DFT (PBEsol) predicts that perovskite GaYO₃ (space group No. 62) has a bulk modulus of 192 GPa.